Compound, Symmetry, Case, Theory, Remark, Result
single interstitial Rh atom in a-MgAl₂O₄, -, "q = +1, ensemble mean over amorphous models, lowest-energy site in each", r²SCAN, this method missed its lab check; a learned potential made the glass, distance from Rh to its nearest atom 2.23 Å
cuprite (copper(I) oxide), -, "copper vacancy (VCu), net magnetization 1 μB (q = 0), 0 μB (q = -1), metastable geometry for q = 0", HISS, such values missed their lab check, emission width at 0 K (electron capture at charge 0) 0.14 eV; emission width at 0 K (hole capture at charge -1) 0.13 eV
amorphous In-Zn oxide (In:Zn = 1:5), -, "O atom (bonded to 4 Zn; 2.73 Å from the defect) at interstitial H (charge -1; as H on metal; nearest metals Zn at 1.7 Å, Zn at 1.7 Å, Zn at 2.1 Å, Zn at 2.6 Å and In at 3.1 Å)", LAK on r2SCAN geometries, "such values missed their lab check; a learned potential made the glass; usually not the lowest form at this charge; the sign means little, as η is near 1", quadrupole coupling C_Q of ¹⁷O -0.99 MHz
silicon (111) surface terminated with one OH group per outermost atom, -, "band of the antisymmetric deformation of CH3 bonded to Si (6 modes per cell) at the reacting site after the step O-H* + SiMe3(NMe2) → O-SiMe3* + HNMe2, computational cell 1.2 nm² in area", GGA-PBEsol, an idealized termination; the product may have lower forms, harmonic wavenumber (intensity-weighted mean) 1398 cm-1
hydroxylated α-Al₂O₃(0001) surface with 15.3 bridging OH groups per nm², -, "C atom (in a molecule with no bond to the surface; bonded to H and 2 C; one of 4 alike) of intact adsorbed benzotriazole, at a coverage of 0.73/nm²", r2SCAN+rVV10, -, bond length C-H 1.08 Å; shortest bond length C-C 1.38 Å; longest bond length C-C 1.40 Å; height above the adsorbate-free surface's top heavy atom 3.5 Å
ceria (cerium dioxide), -, "scandium-on-cerium substitution (ScCe), net spin moment: 1 μB for charge 0, 0 μB for charge -1", HISS + one-dimensional multiphonon theory with HSE06 coupling, "the carrier changes its orbital on the way; such values missed their lab check badly, and real capture can be far faster", direct multiphonon capture cross-section at 300 K (electron capture at charge 0) 1.2e-20 cm²
Si–Si scission by aqueous NH₄⁺/HF₂⁻ in SiH(SiH₃)(OH)-SiH₃ (Si cluster model), -, "with 3 extra water molecules treated explicitly, 1 mol L⁻¹ preassembled etchant, via an associative pathway", PBE0-D3(BJ)/SMD//B3LYP-D4, this method missed its lab check, "Gibbs energy barrier at 25 °C (largest rise from the reactants or any minimum reached first) 82.8 kJ/mol; log10 of the Eyring rate per bond in s⁻¹ (25 °C, 1 mol/L of preassociated etchant) -1.7"
solid Mn(C2H12B2N)2 (C2H12B2N has SMILES [BH3-][N+]([BH3-])(C)C), -, "molecular crystal in the I-42d structure, primitive cell of 4 formula units", r2SCAN-D4//rev-vdW-DF2, "the same calculation in rev-vdW-DF2 missed its lab check on differences between like compounds; melting and decomposition are ignored; this method overstates metal-organics' vapor pressures, on average over tenfold", log10 of the vapor pressure in Pa (25 °C) 0.7; log10 of the vapor pressure in Pa (50 °C) 1.8; log10 of the vapor pressure in Pa (100 °C) 3.6; log10 of the vapor pressure in Pa (150 °C) 5.0; sublimation temperature at a vapor pressure of 1 Torr 331 K
gas-phase dissociative electron attachment e⁻ + InCl(OtBu) → In(OtBu) + Cl⁻, -, -, CCSD(T)//ωB97X-D3(BJ), not checked against measurements, thermochemical threshold energy at 0 K -1.56 eV
GaN (gallium(III) nitride), -, "sulfur–lithium complex (SN–LiGa), charge +1, spin 1, about Cs symmetry, nucleus: S with 3 Ga at 2.26 to 2.29 Å and 1 Li at 2.29 Å, part of the defect, 3.13 Å from the atom with the most spin", DD-PBE0 on HSE06 geometries, the isotropic part lacks core polarization, isotropic ³³S hyperfine coupling a 15.4 MHz; axial ³³S hyperfine coupling b (A∥ = a + 2b) 3.19 MHz
3C-SiC, F-43m, "interstitial Si, 3C polytype, charge +2, spin 1, about C3v symmetry", PBEsol on HSE06 geometries, the ground state is unsure; the cell is far too small for this state, net spin on all the C atoms 0.52 electrons; net spin on all the Si atoms 1.49 electrons
"Sn(NMe2)4 adsorbed on hydroxylated monoclinic HfO2(001), with 7.6 bridging OH per nm²", -, "coverage 0.95 per nm², reacted: SnC8H25N4 (with H from the surface, on Hf and O)", r2SCAN+rVV10, not checked against measurements; other products may be lower, reactive adsorption energy from the gas (negative if exothermic) -2.54 eV